Formula; Space group; Functional; Result
orthorhombic As1 Co2 La1 N1; Cmcm, orthorhombic; r²SCAN; magnetic moment per atom 0.00 μB/atom
GdOs2; P63/mmc; r²SCAN; "EFG tensor eigenvalue Vzz for Gd -1.96 ×10²¹ V/m²; EFG asymmetry parameter η at the Gd site 0.00; absolute value of eQV_zz/h at the gadolinium nucleus 60.3 MHz; position of the highest-frequency peak in the gadolinium NQR spectrum 30.1 MHz"
tetragonal Cu4 Se4 Zr1; I-42m, tetragonal; r2SCAN shifted to the HSE06 gap; "computed blueshift of the absorption onset from the bandgap 0.03 eV; threshold energy for direct absorption of 10 per micrometer 3.10 eV; coefficient of direct absorption for 589 nm light 0.00 per μm; ideal solar conversion efficiency of a 0.5 micron thick PV cell without phonon-assisted absorption 11.3 %"
orthorhombic Mn1 S4 Sn1 Zn1; Imma, orthorhombic; r²SCAN; "absolute value of eQV_zz/h at the manganese nucleus 10.0 MHz; position of the highest-frequency peak in the manganese NQR spectrum 2.83 MHz; EFG tensor eigenvalue Vzz for Sn -6.70 ×10²¹ V/m²; EFG asymmetry parameter η at the Sn site 0.21"
tetragonal Br4 Cr1 Tl2; I4/mmm, tetragonal; r2SCAN+U+rVV10; "width of the hyperbolic frequency range 0.30 eV; mean ε2 over 800–2500 nm (interband only, no Drude term) 1.3"
orthorhombic Ag1 Cl5 K2 Sr1; Cmc21, orthorhombic; r2SCAN+rVV10; "⟨q_Bader⟩(K) 0.86 e; ⟨q_Bader⟩(Ag) 0.54 e; ⟨q_Bader⟩(Sr) 1.61 e; ⟨q_Bader⟩(Cl) -0.78 e"
orthorhombic Al10 Pr1 Ru2; Cmcm, orthorhombic; r²SCAN; "reflectance at a wavelength of 450 nm 57 %; reflectance at a wavelength of 550 nm 59 %; reflectance at a wavelength of 633 nm 58 %; reflectance at a wavelength of 650 nm 58 %"
Ti2Cr4Al3C3; C2/c; r²SCAN; V/N 12.0 Å³ per atom
tetragonal Bi1 Cl6 Tl3; P42/m, tetragonal; r2SCAN shifted to the HSE06 gap with spin–orbit coupling; "long-wavelength index of refraction 2.21; ion-clamped dielectric constant 4.88; index of refraction n for 589 nm light 2.35; static electronic birefringence 0.040; birefringence at a wavelength of 589 nm 0.047; reciprocal dispersive power 10"
monoclinic Ca1 Cl6 Ru1; C2/m, monoclinic; r2SCAN+rVV10; "electron mass parallel to the b-axis 9.8 m_e; electron eff. mass (11° off the (100) normal) 18 m_e; electron m* at 11° relative to the c axis 37 m_e"
monoclinic Cu3 La2 Pd2; C2/m, monoclinic; r²SCAN; "EFG tensor eigenvalue Vzz for La -7.13 ×10²¹ V/m²; EFG asymmetry parameter η at the La site 0.19; absolute value of eQV_zz/h at the lanthanum nucleus 35.5 MHz; position of the highest-frequency peak in the lanthanum NQR spectrum 7.59 MHz; EFG tensor eigenvalue Vzz for Pd 12.3 ×10²¹ V/m²; EFG asymmetry parameter η at the Pd site 0.27"
dhcp yttrium; -; r²SCAN; magnetic moment per atom 0.00 μB/atom
cubic Cu3 Fe4 Mg1 O12; Im-3, cubic; r²SCAN; average on-site plus induced spin moment μs per Fe 4.24 μ_B
monoclinic F6 Li1 Na2 V1; P21/c, monoclinic; r2SCAN+U; "hole effective mass along the b axis 20 m_e; hole effective mass along a direction 22° from [101] 23 m_e"
orthorhombic Cr1 Cu1 Hf1 S4; Imma, orthorhombic; r2SCAN shifted to the HSE06 gap; "refractive index na at 589 nm 3.46; RI at 589 nm (along b) 3.92; n (E ∥ c, λ = 589 nm) 3.53"
C10H13ClN6O3; P-1; r2SCAN+rVV10; "mean C Bader volume 6.9 Å3; mean H Bader volume 4.4 Å3; mean O Bader volume 14.0 Å3; mean N Bader volume 16.3 Å3; mean Cl Bader volume 32.9 Å3"
C20H14F4O4; P-1; r2SCAN+rVV10; "carbon 2p occupation number per atom 2.6; VBM-referenced center of mass of the occupied C 2p partial DOS -5.00 eV; hydrogen 1s occupation number per atom 0.7; VBM-referenced center of mass of the occupied H 1s partial DOS -5.72 eV; oxygen 2p occupation number per atom 4.4; VBM-referenced center of mass of the occupied O 2p partial DOS -4.10 eV"
ScCoGa3; Pm-3m; r²SCAN; "minimum Co–Ga interatomic distance 2.54 Å; Ga–Ga nearest-neighbor distance 2.62 Å; minimum Sc–Ga interatomic distance 2.78 Å"
orthorhombic Br1 Cl3 Cs2 Sr1; Immm, orthorhombic; r2SCAN+rVV10; "⟨q_Bader⟩(Cs) 0.88 e; ⟨q_Bader⟩(Sr) 1.59 e; ⟨q_Bader⟩(Br) -0.80 e; ⟨q_Bader⟩(Cl) -0.85 e"
triclinic Be2(BO3)(OH)·H2O; P1, triclinic; r2SCAN with spin–orbit coupling; "VB spin splitting 0.00 meV; magnitude of the conduction-band spin splitting 0.00 meV"
trigonal C1 N1 Ti4 Zn2; P-3m1, trigonal; r²SCAN; heat of formation -0.88 eV atom⁻¹
Ba2Cu(AsO4)2; C2/m; r²SCAN; effective mass of electrons 11.00 m_e
C14H20ClIrN2S; P-1; r2SCAN+rVV10; energy offset between the first and second valence bands 0.01 eV
Tl2SnAs2Se6; P-3; r2SCAN+rVV10 shifted to the HSE06 gap; "no(589 nm) 3.52; n (E ∥ c, λ = 589 nm) 2.80"